We ran r2SCAN+rVV10 on SnHfK2Te4 (#10) and found that its average K Bader charge is 0.78 e, its average Hf Bader charge is 1.86 e, its average Sn Bader charge is 0.77 e and its average Te Bader charge is -1.05 e.